Calculated properties

According to PBE, open-framework Si (Si24) [Cmcm] (-1.5% biaxial strain in the (001) plane) has an energy difference ΔE with respect to the unstrained lattice of 5.932 meV atom⁻¹ and a direction-averaged in-plane stress σip (positive for tension) of -2.905 GPa.

According to SevenNet-0 (machine-learned potential), RuVO4 [Cmmm] (ε_biax = -0.5% in the (001) plane) (remark: doubtful: it relaxed to a cell whose proportions differ from the given one's by over 8%) has an energy difference ΔE with respect to the unstrained lattice of 0.345 meV atom⁻¹ and a direction-averaged in-plane stress σip (positive for tension) of -1.039 GPa.

At the PBE+D3(BJ) level, ordered SnS1.5Se0.5 [P3m1] (ε_biax = -1% in the (0001) plane) shows an energy difference ΔE with respect to the unstrained lattice of 2.167 meV atom⁻¹ and a direction-averaged in-plane stress σip (positive for tension) of -1.468 GPa.

At the PBE level, LuTaO4 [P2/c] (ε_biax = +1.5% in the (001) plane) (remark: doubtful) shows an energy difference ΔE with respect to the unstrained lattice of 4.118 meV atom⁻¹.

According to SevenNet-l3i5 (machine-learned potential), a free-standing 2D crystal of CoTiO2Br2 (-1% in-plane uniaxial strain perpendicular to the shortest lattice vector) has an energy difference ΔE with respect to the unstrained lattice of 0.809 meV atom⁻¹ and a σ2D (uniaxial, tensile positive) of -1.183 N/m.

At the Stillinger-Weber (force field) level, zinc blende ZnS (ε_biax = -0.5% in the (111) plane) shows an energy difference ΔE with respect to the unstrained lattice of 0.325 meV atom⁻¹ and a direction-averaged in-plane stress σip (positive for tension) of -0.545 GPa.

At the PBEsol+D3(BJ) level, Ga6P5As [Pmm2] (-0.8% biaxial strain in the (100) plane) shows an energy difference ΔE with respect to the unstrained lattice of 1.610 meV atom⁻¹ and a direction-averaged in-plane stress σip (positive for tension) of -1.508 GPa.

At the MACE-MPA-0+D3(BJ) (machine-learned potential) level, wurtzite SiC (uniaxial ε_[0001] = +1%, ε⊥ = 0) shows an energy difference ΔE with respect to the unstrained lattice of 1.923 meV atom⁻¹ and an axial stress under uniaxial loading (tensile positive) of 5.800 GPa.

At the MACE-MPA-0 (machine-learned potential) level, InGaAlP3 [Cm] (ε_biax = +1.6% in the (100) plane, all other strains zero) shows an energy difference ΔE with respect to the unstrained lattice of 6.909 meV atom⁻¹ and a direction-averaged in-plane stress σip (positive for tension) of 2.950 GPa.

According to PET-MAD-S 1.6 (machine-learned potential), ordered CdSnS0.5Se1.5 [R3m] (ε_biax = +1% in the (10-10) plane) has an energy difference ΔE with respect to the unstrained lattice of 1.475 meV atom⁻¹ and a direction-averaged in-plane stress σip (positive for tension) of 0.910 GPa.

At the PET-OMAD-S (machine-learned potential) level, Ge3Si3N8 [C2] (-2% uniaxial strain along [001]) shows an energy difference ΔE with respect to the unstrained lattice of 2.559 meV atom⁻¹ and an axial stress under uniaxial loading (tensile positive) of -3.803 GPa.

According to MACE-MPA-0 (machine-learned potential), TiMoC [P3m1] (-0.5% uniaxial strain along [0001]) has an energy difference ΔE with respect to the unstrained lattice of 0.356 meV atom⁻¹ and an axial stress under uniaxial loading (tensile positive) of -1.847 GPa.

According to PET-MAD-S 1.6 (machine-learned potential), a free-standing 2D crystal of ordered GeS0.5Se0.5 (isotropic in-plane strain of +1%) (remark: doubtful: it relaxed to a cell whose proportions differ from the given one's by over 8%) has an energy difference ΔE with respect to the unstrained lattice of 1.147 meV atom⁻¹ and a mean normal membrane stress (tension positive) of 0.418 N/m.

According to LDA, 1T-NiTe2 (-3% uniaxial strain parallel to [0001]) (remark: doubtful) has an energy difference ΔE with respect to the unstrained lattice of 5.039 meV atom⁻¹.

At the MEAM (force field) level, MnFeCo2 [Imm2] (ε_biax = +2.4% in the (001) plane) shows an energy difference ΔE with respect to the unstrained lattice of 13.05 meV atom⁻¹ and a direction-averaged in-plane stress σip (positive for tension) of 7.191 GPa.

At the GFN1-xTB (tight binding) level, ordered Sn0.2Si0.3Ge0.5 [R3m] (-1.5% uniaxial strain parallel to [0001]) shows an energy difference ΔE with respect to the unstrained lattice of 1.828 meV atom⁻¹ and an axial stress under uniaxial loading (tensile positive) of -1.563 GPa.

According to PBE+D3(BJ), TaVO5 [P2_1/m] (ε_biax = +3.6% in the (001) plane, all other strains zero) has an energy difference ΔE with respect to the unstrained lattice of 23.84 meV atom⁻¹ and a direction-averaged in-plane stress σip (positive for tension) of 8.088 GPa.

According to PET-OMat-S (machine-learned potential), IrCo4Al7 [Pmmm] (ε_biax = -1% in the (001) plane) has an energy difference ΔE with respect to the unstrained lattice of 3.468 meV atom⁻¹ and a direction-averaged in-plane stress σip (positive for tension) of -3.759 GPa.

According to PBE, ordered AlP0.5As0.5 [P-4m2] (ε_biax = -2.4% in the (001) plane) has an energy difference ΔE with respect to the unstrained lattice of 9.888 meV atom⁻¹ and a direction-averaged in-plane stress σip (positive for tension) of -3.043 GPa.

According to PBEsol, cubic perovskite SrTiO3 (ε_biax = +2% in the (001) plane) has an energy difference ΔE with respect to the unstrained lattice of 10.66 meV atom⁻¹ and a direction-averaged in-plane stress σip (positive for tension) of 7.101 GPa.

At the PBE level, rock-salt NaBr [Fm-3m] (+1.5% biaxial strain in the (111) plane, other dimensions held) shows an energy difference ΔE with respect to the unstrained lattice of 1.031 meV atom⁻¹ and a direction-averaged in-plane stress σip (positive for tension) of 0.651 GPa.

At the SevenNet-l3i5 (machine-learned potential) level, AlMoCo6 [P-6m2] (ε_biax = +1.6% in the (11-20) plane, all other strains zero) shows an energy difference ΔE with respect to the unstrained lattice of 8.116 meV atom⁻¹ and a direction-averaged in-plane stress σip (positive for tension) of 6.830 GPa.

At the GFN1-xTB (tight binding) level, SnSi5Ge6 [Pmm2] (-1.5% uniaxial strain along [010]) shows an energy difference ΔE with respect to the unstrained lattice of 1.667 meV atom⁻¹ and an axial stress under uniaxial loading (tensile positive) of -1.530 GPa.

According to r²SCAN, B2AsSb [P-4m2] (ε_biax = +2% in the (001) plane) has an energy difference ΔE with respect to the unstrained lattice of 9.759 meV atom⁻¹ and a direction-averaged in-plane stress σip (positive for tension) of 4.809 GPa.

According to MACE-MPA-0 (machine-learned potential), Sc2Pd3Al3 [P-4m2] (ε_biax = +2.25% in the (001) plane) has an energy difference ΔE with respect to the unstrained lattice of 7.164 meV atom⁻¹ and a direction-averaged in-plane stress σip (positive for tension) of 2.936 GPa.

According to Tersoff (force field), Ge2Si [P3m1] (-0.75% uniaxial strain parallel to [11-20]) has an energy difference ΔE with respect to the unstrained lattice of 0.550 meV atom⁻¹ and an axial stress under uniaxial loading (tensile positive) of -1.080 GPa.

According to PBEsol, Y2GaVO7 [Cm] (-0.75% uniaxial strain parallel to [010]) has an energy difference ΔE with respect to the unstrained lattice of 0.210 meV atom⁻¹ and an axial stress under uniaxial loading (tensile positive) of -0.506 GPa.

At the WC level, rhombohedral Al4C3 (ε_biax = -1.5% in the (0001) plane) shows an energy difference ΔE with respect to the unstrained lattice of 7.342 meV atom⁻¹ and a direction-averaged in-plane stress σip (positive for tension) of -6.971 GPa.

According to r2SCAN+rVV10, BN [Fmm2] (ε_biax = -1.2% in the (010) plane) has an energy difference ΔE with respect to the unstrained lattice of 9.489 meV atom⁻¹ and a direction-averaged in-plane stress σip (positive for tension) of -14.32 GPa.

At the PBE level, Cs2GeCl3I3 [R3m] (+1.5% uniaxial strain parallel to [0001]) shows an energy difference ΔE with respect to the unstrained lattice of 0.285 meV atom⁻¹ and an axial stress under uniaxial loading (tensile positive) of 0.153 GPa.

According to PET-OMat-S (machine-learned potential), Pb6S5Se [C2/m] (ε_biax = +3% in the (100) plane) has an energy difference ΔE with respect to the unstrained lattice of 13.11 meV atom⁻¹ and a direction-averaged in-plane stress σip (positive for tension) of 2.485 GPa.

At the GFN1-xTB (tight binding) level, ordered InP0.5As0.5 [P-4m2] (uniaxial ε_[001] = +4.5%, ε⊥ = 0) shows an energy difference ΔE with respect to the unstrained lattice of 12.82 meV atom⁻¹ and an axial stress under uniaxial loading (tensile positive) of 3.279 GPa.